DFT results

Crystal & Space group & Case & observed & Method & Remark & Result \\
\hline
lanthanum titanium tantalum oxide (LaTiTaO$_{6}$) & C2 & - & - & DFT-r2SCAN & - & net spin moment 0.00 Bohr magnetons per atom \\
MnSe & P-6m2 & - & - & DFT-PBE & - & largest atom-resolved magnetic moment 3.98 Bohr magnetons; saturation magnetic polarisation J$_{s}$ 0.00 T; modulus of the electron spin polarization P(E$_{F}$) 0.0 %; FM stabilisation energy against the most favourable competing order -232 meV per magnetic atom \\
RbGeSi2As3 & Cmc21 & - & - & DFT-r2SCAN & - & heat of formation -0.29 eV/atom \\
lanthanum palladium boride (LaPd$_{3}$B$_{2}$) & P6/mmm & - & - & DFT-r2SCAN & - & mass per unit volume 9.16 g/cm³; decomposition energy ΔE$_{d}$ (compound minus competing phases) 303 meV/atom; crystal binding energy relative to isolated atoms 5.14 eV/atom; DOS(E$_{F}$) 0.71 per eV per atom \\
vanadium cobalt boride (V$_{3}$CoB$_{2}$) & Amm2 & - & - & DFT-PBE & - & mass per unit volume 6.41 g/cm³; decomposition energy ΔE$_{d}$ (compound minus competing phases) 45 meV/atom; crystal binding energy relative to isolated atoms 6.20 eV/atom; DOS(E$_{F}$) 0.56 per eV per atom \\
rhenium beryllium boride (Re$_{6}$BeB$_{2}$) & P6$_{2}$22 & - & - & DFT-r2SCAN & - & bulk modulus K 379 GPa \\
ThTiO4 & P2/c & - & - & DFT-HSE06 & - & calculated lowest direct bandgap 4.83 eV \\
rubidium lanthanum fluoride (RbLa$_{2}$F$_{7}$) & P$\bar{1}$ & - & - & DFT-PBE & - & mean atomic volume 20.8 A^3/atom \\
cesium copper oxide (Cs$_{3}$CuO$_{3}$) & P6$_{3}$/m & - & - & DFT-r2SCAN & - & mass per unit volume 4.59 g/cm³; decomposition energy ΔE$_{d}$ (compound minus competing phases) 19 meV/atom; crystal binding energy relative to isolated atoms 3.21 eV/atom \\
G-phase Mg$_{6}$Ni$_{16}$Ge$_{7}$ & - & - & - & DFT-r2SCAN & - & net spin moment 0.00 Bohr magnetons per atom \\
Cs2NiSbAs & Ama2 & - & - & DFT-r2SCAN & - & mean atomic volume 35.2 A^3/atom \\
Mn$_{2}$TaAs$_{2}$F$_{3}$ & C2 & - & - & DFT-HSE06 & - & calculated VBM–CBM gap 1.51 eV \\
Ba$_{2}$EuNiTa$_{2}$O$_{9}$ & P3m1 & - & - & r2SCAN+U & the magnetic order is undecided & largest atom-resolved magnetic moment 6.83 Bohr magnetons; saturation magnetic polarisation J$_{s}$ 0.00 T; FM stabilisation energy against the most favourable competing order -1 meV per magnetic atom \\
RbAg$_{2}$AsO$_{4}$ & I$\bar{4}$2m & - & - & DFT-HSE06 & - & calculated lowest direct bandgap 2.86 eV; mass per unit volume 5.58 g/cm³; decomposition energy ΔE$_{d}$ (compound minus competing phases) -23 meV/atom \\
VOF$_{2}$·H$_{2}$O & Cm & bands: r2scan & - & constrained RPA (on r2SCAN's bands without spin) & - & Hubbard parameter U of the frontier d bands in the constrained random-phase approximation 6.1 eV; cRPA U/W ratio of the frontier d bands 4.41; ion-to-ion electron-transfer cost over the orbitals' spread due to hopping 4.48 \\
lithium cobalt oxide (LiCo$_{2}$O$_{4}$) & C2/c & - & - & r2SCAN+U & - & calculated lowest direct bandgap 1.53 eV \\
LiScSe2 & R-3m & - & - & DFT-PBE & - & heat of formation -1.60 eV/atom \\
tantalum copper aluminum silicide (Ta$_{4}$Cu$_{3}$Al$_{3}$Si$_{2}$) & Amm2 & - & - & DFT-PBE & - & heat of formation -0.35 eV/atom \\
uranium tantalum silicide (UTa$_{4}$Si$_{3}$) & I4/mcm & - & - & DFT-PBE & - & heat of formation -0.42 eV/atom \\
rock-salt TbAs & - & - & formation enthalpy -75 kcal/mol (NaCl structure) & r2SCAN+rVV10 & - & heat of formation -1.84 eV/atom \\
thallium silver sulfide (TlAgS) & P6$_{3}$/mmc & - & TlAgS (phase not stated): formation enthalpy -72.9 kJ/mol (298 K, EMF) & DFT-r2SCAN & - & heat of formation -0.28 eV/atom \\
Cu2MoO4 & I41/amd & - & - & DFT-PBE & - & mass per unit volume 4.29 g/cm³; decomposition energy ΔE$_{d}$ (compound minus competing phases) 11 meV/atom; crystal binding energy relative to isolated atoms 4.97 eV/atom \\
KTaSe3 & Cmc21 & - & - & DFT-HSE06 & - & mean atomic volume 29.3 A^3/atom \\
Hf-Fe-Ir compound HfFeIr$_{2}$ & Fm$\bar{3}$m & - & - & DFT-r2SCAN & - & largest atom-resolved magnetic moment 3.43 Bohr magnetons; saturation magnetic polarisation J$_{s}$ 0.85 T; modulus of the electron spin polarization P(E$_{F}$) 23 %; FM stabilisation energy against the most favourable competing order 31 meV per magnetic atom \\